First-principles data

We ran r2SCAN meta-GGA on interfacial C at coincident Ru(0001)/TaN(0001) (WC type, Ta-terminated) (lowest-energy site, one solute atom per 1.01 nm², 16:13 surface unit cell match, twist angle 13.9°, TaN strain 2.2% and 2.2%) (remark: an idealized interface, with no sites tried inside the TaN) and found that its minimum C-Ru distance from the solute is 2.02 Å, its minimum C-Ta distance from the solute is 2.23 Å, its net atomic charge of the C solute (Bader) is -1.34 e and its Voronoi atomic volume of segregated C is 10.2 Å^3.